| compound | case | method | remark | projectile position along the inward surface normal, with the highest host atom as zero [angstrom] |
|---|---|---|---|---|
| clean Si(100)-p(2×2) with buckled dimers | one impact of a neutral 25 eV Ar atom, incident along the normal, aimed at a point 0.1 Å from the middle of the widest gap between the top atoms, on a line that passes 2.00 Å from Si 1.4 Å below the top and 0.10 Å from Si 2.7 Å below the top, slab at 0 K, at the moment of the greatest force on the projectile | r²SCAN molecular dynamics | the slab is thin for this impact; one trajectory, not a mean | 1.30 |